Calculated properties

Formula, Symmetry, Functional, Result
CuCdSnO4, "Imma, orthorhombic", r2SCAN, mh* along c 2.9 mₑ; effective mass of holes in the b direction 7.1 mₑ; mh* (∥ a) 8.1 mₑ
KAgTiF6, "P312, trigonal", r2SCAN, ab-plane hole mass 32 mₑ
AgPtAsS2, "Cmc2_1, orthorhombic", r2SCAN, mh* (∥ a) 0.29 mₑ; effective mass of holes in the b direction 0.81 mₑ; mh* along c 1.2 mₑ
Sr3LaMnCrO8, "Amm2, orthorhombic", r2SCAN+U, mh* (∥ a) 1.9 mₑ; effective mass of holes in the b direction 2.2 mₑ
Sr3Si4, "P4_2/mnm, tetragonal", r2SCAN, ab-plane hole mass 1.5 mₑ; mh* along c 1.1 mₑ
NiCl2·4H2O, "P2_1/c, monoclinic", r2SCAN+U+rVV10, effective mass of holes in the b direction 22 mₑ; valence-band hole effective mass at an angle of 19° to the reciprocal axis c* 35 mₑ
Ba3Co(CN)3, "P6_3/m, hexagonal", r2SCAN, ab-plane hole mass 3.5 mₑ; mh* along c 0.82 mₑ
NaCdMnCl5, "C2/c, monoclinic", r2SCAN+U+rVV10, m*h (∥ [101]) 2.9 mₑ; hole mass mh at 6 degrees from [10−1] 12 mₑ; effective mass of holes in the b direction 21 mₑ
CaYAgTe3, "Cmcm, orthorhombic", r2SCAN+rVV10, mh* along c 0.24 mₑ; effective mass of holes in the b direction 1.2 mₑ; mh* (∥ a) 1.3 mₑ
ScVO4, "C2/m, monoclinic", r2SCAN, effective mass of holes in the b direction 2.2 mₑ; valence-band hole effective mass at an angle of 14° to the reciprocal axis c* 7.3 mₑ; hole band mass in a direction inclined at 14° to [100] 17 mₑ
CaSc2S4, "Cmcm, orthorhombic", r2SCAN, mh* along c 0.41 mₑ; effective mass of holes in the b direction 1.3 mₑ; mh* (∥ a) 2.4 mₑ
GeP2Se6, "R3, rhombohedral", r2SCAN+rVV10, ab-plane hole mass 1.0 mₑ; mh* along c 17 mₑ
PdSnF6, "P-31c, trigonal", r2SCAN, ab-plane hole mass 20 mₑ; mh* along c 20 mₑ
GaAlSb2, "P-4m2, tetragonal", r2SCAN+rVV10, ab-plane hole mass 0.33 mₑ; mh* along c 0.33 mₑ
Bi3SbS6, "P2_1/m, monoclinic", r2SCAN+rVV10, effective mass of holes in the b direction 0.78 mₑ; mh* (∥ a) 1.8 mₑ; hole effective mass perpendicular to the ab plane 6.7 mₑ
CaMnF5, C2/c, r2SCAN+U, mh* along c 1.9 mₑ; effective mass of holes in the b direction 4.7 mₑ